| Crystal | Symmetry | System | Method | Remark | Result |
|---|---|---|---|---|---|
| H-passivated Ge(100)-2×1 surface made up of H–Ge–Ge–H dimers | - | band of the umbrella of CH3 bonded to Si (3 modes per cell) at the reacting site after the step Ge-H* + SiMe3(NMe2) → Ge-SiMe3* + HNMe2, 1.3 nm² supercell | r2SCAN+rVV10 | not checked against measurements; the product may have lower forms | I$_{IR}$ per cell (E ⊥ surface) 6.2 km/mol |
| Ge–Ge bond scission in GeH$_{2}$(OH)-GeH$_{3}$ (Ge cluster model) by aqueous HF$_{2}$⁻ in the presence of NH$_{4}$⁺ | - | associative mechanism, not the lowest pathway located, 3 additional explicit waters, preformed etchant complex at 1 mol/L | LC-ωPBE-D3(BJ)/SMD//B3LYP-D4 | this method missed its lab check; rough, as a constrained structure stands in for a saddle; ωB97M-V's barriers for Ge and SiGe are far above those from measured etch rates | activation free energy at 25 °C (largest rise from the reactants or any earlier minimum) 150.4 kJ mol⁻¹ |
| the reaction Ir(C2H4)* → Ir* + C2H4* on Al/Ir-terminated IrAl(110) precovered with 5.9 AlCl per nm² | - | 1.02 nm² cell | optB88-vdW//rev-vdW-DF2 | this method puts whole depositions too far uphill; an adsorbed state may be short-lived | reaction energy for separately adsorbed reactants and products 0.60 eV |
| Pt(CH3)3Cp adsorbed on Si-terminated PtSi(011) (axes b < a < c) precovered with 5.7 Cl per nm² | - | 1.58 nm² surface supercell | RPBE//rev-vdW-DF2 | the same calculation in rev-vdW-DF2 missed its lab check on clean surfaces | formation energy (against Pt(CH3)3Cp(g)) 0.26 eV |
| a-InZnO (In:Zn = 1:3) | - | Zn atom (bonded to 3 O; to 4 O without the defect; 3.00 Å from the defect) at an O vacancy holding two H (charge +2; as one H on metal and a hydroxyl; the missing O was bonded to 1 In and 3 Zn; nearest metals In at 1.9 Å, Zn at 2.2 Å, Zn at 2.2 Å, Zn at 2.3 Å and In at 3.3 Å) | HSE06 on r2SCAN geometries | such values missed their lab check; a learned potential made the glass | C_Q (e²qQ/h) of ⁶⁷Zn 43.1 MHz |
| intermediate in the aqueous oxidation of the Ge-Ge bond of Ge(GeH3)(OH)F-GeH3 (a cluster model of germanium) by H2O2 | - | 3 further explicit waters, etchant at 1 mol/L, multistep oxidation; at this point: adduct | B3LYP-D4/C-PCM | - | length of the Ge–Ge bond to the leaving group 2.448 Å |
| the reaction BHCl2* → BHCl* + Cl* on Rh(100) | - | - | harmonic transition-state theory on r2SCAN+rVV10//rev-vdW-DF2 | the same calculation in rev-vdW-DF2 missed its lab check on barriers; further bonds break past the saddle | log10 of the forward rate constant in s⁻¹ at 200 °C 12.7; log10 of the forward rate constant in s⁻¹ at 300 °C 12.7; log10 of the forward rate constant in s⁻¹ at 400 °C 12.7; lg(k$_{rev}$/s⁻¹) at 300 °C, site-normalised, unit coverages 6.8; base-10 logarithm of the reactive sticking coefficient at 300 °C 0.0 |
| the reaction Ni(iPr-amd)2* → Ni(CH3CH(CH3)NC(CH2)NCH(CH3)CH3)(iPr-amd)* + H* on Ni/Si-terminated NiSi(111) precovered with 7.8 Ni per nm² | - | 1.54 nm² cell, iPr-amd: N,N'-diisopropylacetamidinate | optB88-vdW//rev-vdW-DF2 | the same calculation in rev-vdW-DF2 missed its lab check on clean surfaces' barriers; the surface itself rearranges; close to its periodic image, so may depend on the cell's size | activation barrier relative to the adsorbed reactant 0.79 eV; saddle-point energy with respect to the gaseous reactant -3.76 eV |
| one F atom replacing one O atom in amorphous In-Ga-Zn oxide (In:Ga:Zn atomic ratio 1:3:2) | - | relative to half a molecule each of F$_{2}$ and O$_{2}$, electron chemical potential at the CBM, O site originally bonded to Ga at 1.85, 1.87 and 1.89 Å | HISS | a learned potential made the glass; not checked against measurements; one site in one model | formation energy of the defect in the +1 charge state 1.09 eV |
| CuAu-I ordered InGaAs2 | P-4m2 | Be on Ga's site next to a vacancy of As, In and Ga in alternate (001) planes (the real alloy is mostly random), charge 0, atom: Be with 3 As at 2.21 to 2.23 Å, part of the defect | PBEsol ΔSCF on r2SCAN geometries | such values missed their lab check, which had only other elements; one k-point can split like atoms by about 0.3 eV | Be 1s core-level shift with respect to Be_Ga in the -1 charge state 0.49 eV |
| thermal ALD of W on W(110) using WCl$_{5}$ and CH$_{3}$CH(CH$_{3}$)OH | - | doses: 10 Pa for 2 s then 100 Pa for 10 s, with 5 s purges | a mean-field microkinetic model on rev-vdW-DF2 (worse than guessing on published processes) | this model missed its lab check; no growth of W, with solid WCl3 favoured; that may be false, as this functional puts deposition too far uphill | net growth per cycle of tungsten at a deposition temperature of 200 °C 0.00 atoms/nm² |
| N_O near the a-Al$_{2}$O$_{3}$/a-InGaZn$_{4}$O$_{7}$ interface | - | 0.0 Å into the amorphous Al2O3 from interface 1, at a site bonded to 2 Al + 2 Zn, Fermi level at the VBM of amorphous InGaZn4O7, against N2 molecules and O2 molecules | HSE | one site in one model; not converged with the cell's size; not checked against measurements | formation energy, charge state +1 3.27 eV |
| interstitial H in non-crystalline In-Ge oxide of metal ratio In:Ge = 5:1 | - | mean over 3 sites with 2 In around the hydroxyl's O | HSE | a learned potential made the glass; not checked against measurements | lowest single-hop barrier for proton transfer to another O, charge +1 0.44 eV |
| m-zirconium dioxide | - | (N$_{\mathrm{O}}$–Si$_{\mathrm{Zr}}$) defect complex, charge +2, spin 1/2, on the O site with 3 Zr at a mean 2.09 Å, about C1 symmetry, nucleus: Si with 4 O at 1.71 to 1.79 Å and 1 N at 1.84 Å, part of the defect, 1.84 Å from the atom with the most spin | HSE | the isotropic part lacks core polarization | isotropic hyperfine interaction with the ²⁹Si nucleus 23.7 MHz; axial component b of the ²⁹Si hyperfine tensor (A∥ = a + 2b) -0.74 MHz |
| clean CaO(100) slab | - | reaction CaCl2(py)* + 2 H* (on O) → Ca vacancy holding 2 H + CaCl2(py)(g) (py = pyridine) at a top Ca atom (originally bonded to 5 O), surface unit cell of 1.37 nm² | rev-vdW-DF2//r2SCAN+rVV10 | not checked against measurements; a state may be metastable | energy change on desorption of the etch product 3.77 eV |
| neutral Y–O bond hydrolysis in YCl$_{2}$(H$_{2}$O)–OY(OH)$_{2}$(H$_{2}$O) (Y$_{2}$O$_{3}$ cluster model) in water | - | 3 extra explicit H2O, pure water, hydrolysis reaction | ωB97M-V/C-PCM//B3LYP-D4 | this method missed its lab check; includes the metal's uptake of water; the metal may hold too few waters; forms with a further bridge, which can be much lower, were left out | reactant-complex free energy at 25 °C, referenced to the free reactants -174.5 kJ mol⁻¹ |
| near-interfacial silicon vacancy in a SiO$_{2}$/Si$_{0.5}$Ge$_{0.5}$ heterostructure ((001) orientation, Si$_{0.5}$Ge$_{0.5}$ strained in plane to match silicon) | - | site in the amorphous SiO$_{2}$ film, 0.6 Å off interface 1, bonds to 1 germanium, 2 oxygen and 1 silicon | HSE | one site in one model; its rebonding leaves an atom further out short of a bond; not converged with the cell's size; this method missed its lab check | vertical trap level above E$_{V}$ of Si$_{0.5}$Ge$_{0.5}$, charge state -2 → -1 0.25 eV; E$_{rel}$ (q: -2 → -1, after the vertical transition) 0.38 eV; ΔQ (-1/-2) 3.7 amu^½ Å |
| a-InZnO (In:Zn = 2:1) | - | O atom (bonded to 2 In and 2 Zn; 3.34 Å from the defect) at an O vacancy (charge 0; the missing O was bonded to 3 In and 1 Zn; nearest metals In at 1.7 Å, In at 2.2 Å, Zn at 2.3 Å, In at 2.7 Å and Zn at 3.4 Å) | r²SCAN | such values missed their lab check; a learned potential made the glass; it may ionize in a larger cell | nuclear quadrupole coupling constant C_Q of ¹⁷O 2.14 MHz; EFG asymmetry parameter η 0.83 |
| RhCl₃ on the Al/Rh-terminated (110) surface of RhAl at an initial C₂H₅ coverage of 4.9 nm⁻² | - | supercell area of 1.01 nm² | rev-vdW-DF2 | this method missed its lab check on clean surfaces; an adsorbed state may be short-lived; it may split as it lands | change in adsorption energy relative to the clean surface (positive = weaker binding) 1.28 eV |
| amorphous InGaZnO_x (In/Ga/Zn molar ratio 10/1/1) | - | O atom (neighbours In at 2.05 Å (which has 5 O), In at 2.09 Å (6 O), In at 2.10 Å (4 O); 2.18 Å from the defect) at an O vacancy (charge +2; the missing O was bonded to 4 In; nearest metals In at 2.2 Å, In at 2.4 Å, In at 2.7 Å, In at 2.8 Å and In at 3.5 Å), broadening = 1 eV, energy calibrated to expt. ZnO peak | LAK with a full core hole on r2SCAN geometries | such values missed their lab check; a learned potential made the glass | O K-edge onset energy (σ = 0.25 Mb) 530.69 eV; center of mass of the O K-edge XAS spectrum between 528 and 548 eV 538.71 eV; O K-edge NEXAFS peak position (1st of 5) 531.7 eV; energy of the 2nd of 5 maxima in the oxygen K-edge X-ray absorption spectrum 536.4 eV; E$_{peak}$ (O K-edge absorption, peak 3 of 5) 538.6 eV; O K-edge NEXAFS peak position (4th of 5) 543.5 eV |
| *CH$_{3}$CH$_{2}$I → *C$_{2}$H$_{5}$ + *I on CH$_{2}$CHCH$_{2}$*-precovered Ir(111), 2.9 CH$_{2}$CHCH$_{2}$* nm⁻² | - | 1.03 nm² surface supercell | harmonic transition-state theory on rev-vdW-DF2 | this method missed its lab check on clean surfaces' barriers; the program warned about an electronic state; the layer rearranges into a higher form than its reference, and a lower one may exist | log10 of the forward rate constant in s⁻¹ at 200 °C 7.9; log10 of the forward rate constant in s⁻¹ at 300 °C 8.8; log10 of the forward rate constant in s⁻¹ at 400 °C 9.5; lg(k$_{rev}$/s⁻¹) at 300 °C, site-normalised, unit coverages -2.1 |
| Si(110) surface with each topmost Si atom bonded to one H atom | - | etch step (*Si)(*SiH)2Si• + Cl2(g) → (*Si)(*SiH)2SiCl + Cl(g) (the dangling bond taking Cl from Cl2), 1.25 nm² supercell | RPBE//r2SCAN+rVV10 | not checked against measurements; other bonds change too; without the halogen atom's spin-orbit coupling | overall reaction energy (isolated reactants to isolated products) -1.20 eV; final-state energy relative to the separated reactants (products still adsorbed) -2.67 eV |
| dissociation of adsorbed SiH$_{3}$Cl into adsorbed SiH$_{2}$Cl and H on Co/Si-terminated CoSi(100) at a preadsorbed Si coverage of 13.7 nm⁻² | - | 1.17 nm² surface supercell | RPBE//rev-vdW-DF2 | the reactant is unbound in this method, so this means little | activation barrier relative to the adsorbed reactant 0.78 eV |
| Ga$_{2}$O$_{3}$ (amorphous) | - | Ga atom (bonded to 5 O; 3.60 Å from the defect) at an O vacancy (charge 0; the missing O was bonded to 3 Ga; nearest metals Ga at 1.6 Å, Ga at 1.7 Å, Ga at 1.8 Å, Ga at 3.2 Å and Ga at 3.4 Å) | HSE06 on r2SCAN geometries | such values missed their lab check; a learned potential made the glass | ⁷¹Ga C_Q -13.6 MHz |